Calculated properties

With TASK, we obtain for rock salt SrS (at 4.5 GPa) a mean electron effective mass of 0.41 electron masses.

Calculations on GeZrTa2O8 in P-4m2 with PBE yield a mean electron effective mass of 0.77 electron masses.

With LDA, we obtain for GaN in P63/mmc (at 1.5 GPa) a mean electron effective mass of 0.19 electron masses. As measured, GaN (wurtzite) at ambient pressure has an electron mass of 0.2 m_e (Gamma valley).

With PBE, we obtain for barium lead zirconium oxide (BaPbZr2O6) in P4/mmm a mean electron effective mass of 0.92 electron masses.

Calculations on defect chalcopyrite HgIn2Se4 (-1.5% biaxial strain in the (001) plane) with PBE yield a mean electron effective mass of 0.08 electron masses.

Calculations on cadmium aluminum oxide (CdAl2O4) in Fd-3m (on the lattice of ZnAl2O4) with PBEsol yield a mean electron effective mass of 0.35 electron masses.

Calculations on cesium tin bromide (Cs2SnBr6) in Fm-3m with PBE yield a mean electron effective mass of 0.46 electron masses.

With PBEsol, we obtain for barium strontium titanium oxide (BaSr2Ti3O9) in P-3m1 a mean electron effective mass of 0.55 electron masses.

Calculations on ZrTi3O8 in Cmmm (+4.5% shear strain between [100] and [010]) with LDA yield a mean electron effective mass of 0.89 electron masses.

With PBE+D3(BJ), we obtain for aluminum scandium chloride (AlScCl6) in R3 (remark: doubtful) a mean electron effective mass of 2.19 electron masses.

With PBEsol, we obtain for strontium hafnium tin nitride (Sr2HfSnN4) in C2/m (remark: doubtful) a mean electron effective mass of 0.45 electron masses.

With LDA, we obtain for magnesium cadmium zinc telluride (MgCd2ZnTe4) in Cm (+4.5% shear strain between [100] and [010]) a mean electron effective mass of 0.09 electron masses.

With PBEsol, we obtain for KBaZrNbO6 in F-43m a mean electron effective mass of 0.48 electron masses.

Calculations on ScIn2GaO6 in P-6m2 with r2SCAN yield a mean electron effective mass of 0.27 electron masses.

With r2SCAN, we obtain for hafnium cobalt iridium antimonide (Hf4CoIr3Sb4) in P-43m a mean electron effective mass of 1.71 electron masses.

Calculations on Mo4S7Se in P3m1 (-1.5% biaxial strain in the (0001) plane, other dimensions held) with PBE+D3(BJ) yield a mean electron effective mass of 0.57 electron masses.